First-principles data

HSE06-D3(BJ)//r2SCAN+rVV10 predicts that the etch step (*N)2(*NH)Si(OH) + H2O(g) → (*N)2Si(OH)2···*NH2 (H2O adding across the Si-N back bond (to *NH)) on a-Si3N4 (NH2 areal density = 4.3 nm⁻², NH areal density = 4.3 nm⁻²) (reacting Si (pre-reaction bonds Si–O 1.64, Si–N 1.71/1.79/1.86 Å), 1.16 nm² slab cell) (remark: not checked against measurements; one patch of a glass that a learned potential made; one site of one small amorphous model; the surface is metastable, as it has a lower form) has a binding energy of the reactant to the surface (negative if bound) of -0.70 eV.

r2SCAN+rVV10 predicts that the reaction O-H* + WF6 → O-WF5* + HF (first ligand exchange) on α-quartz SiO2(0001) with 9.7 geminal silanols per nm² (simulation box cross-sectional area: 1.44 nm2) (remark: not checked against measurements) has an initial-state adsorption energy ΔE_ads (negative if energetically favourable) of -0.34 eV, a reaction energy with reactants and products at infinite separation of 0.38 eV, a reaction energy at the best site found, after byproduct desorption and relative to the separated reactants of 0.21 eV, an E(adsorbed products before desorption) − E(separated reactants) of 0.40 eV and an energy cost of releasing the product molecule from the surface into the gas phase of -0.03 eV.

HSE06-D3(BJ)//r2SCAN+rVV10 predicts that the reaction CCl4(g) → CCl3* + Cl* (dissociative adsorption; CCl3 goes to the Sb atom and Cl to the Al atom) at two bonded surface atoms (bare Al and bare Sb) on clean AlSb(110) (1.61 nm² cell) (remark: not checked against measurements) has a binding energy before reaction (negative if bound) of -0.59 eV and an energy of the product relative to the separated reactants of -2.76 eV.

r2SCAN+rVV10 gives the etch step (*Ge)(*GeH)2Ge• + BCl3(g) → (*Ge)(*GeH)2GeCl + BCl2(g) (the dangling bond taking Cl from BCl3) on (110)-oriented germanium in which every top surface atom carries one H atom (simulation box with 1.36 nm² in-plane area) (remark: not checked against measurements) a binding energy of the reactant to the surface (negative if bound) of -0.32 eV and a ΔE_rxn with reactants and products at infinite separation of 1.22 eV.

HSE06-D3(BJ)//r2SCAN+rVV10 gives the ligand transfer Cl* + Zn(CH3)2 → CH3* + ZnCl(CH3), which hands CH3 to a top Hf atom (originally bonded to 4 O and 3 Cl) on surface-chlorinated monoclinic HfO2(-111) (Cl coverage: 9.2 atoms/nm²) (periodic surface cell, 1.31 nm² in area) (remark: not checked against measurements; includes the strain of a crowded layer) an initial-state adsorption energy E_ads (negative values indicate binding) of -0.48 eV and an E_rxn for the most stable form of the surface found, isolated reactants to isolated products of 0.47 eV.

RPBE//r2SCAN+rVV10 gives the reaction H2O(g) + Cl* → OH* + HCl(g) (exchange with a surface group; the molecule's H atom bonds to the surface group's Cl atom, and the rest of the molecule stays on the surface) at a surface Al atom on otherwise clean AlN(11-20) (a neighbouring N bears H, 1.07 nm² cell) (remark: not checked against measurements) an initial-state adsorption energy ΔE_ads (negative if energetically favourable) of -1.41 eV and a reaction energy with reactants and products at infinite separation of 0.37 eV.

HSE06-D3(BJ)//r2SCAN+rVV10 gives the etch step *InF4 + HCl(g) → *InF4-Cl + H (on 1 F) (HCl splitting its H-Cl bond) on In2O3(111) (bixbyite), fluorinated with 10.1 F atoms per nm² (simulation box with 1.78 nm² in-plane area) (remark: not checked against measurements; the surface has many forms, and lower ones may exist) a binding energy of the reactant to the surface (negative if bound) of -0.39 eV.

HSE06-D3(BJ)//r2SCAN+rVV10 with a ωB97M-V cluster correction predicts that the etch step (*Si)(*SiH)2Si• + COF2(g) → (*Si)(*SiH)2SiF + COF(g) (the dangling bond taking F from COF2) on (110)-oriented silicon in which every top surface atom carries one H atom (simulation box with 1.25 nm² in-plane area) (remark: not checked against measurements) has a binding energy of the reactant to the surface (negative if bound) of -0.17 eV, a ΔE_rxn with reactants and products at infinite separation of -0.51 eV, a ΔE_rxn from isolated reactants to adsorbed products (before desorption) of -0.68 eV and an energy required to desorb the volatile reaction product of 0.17 eV.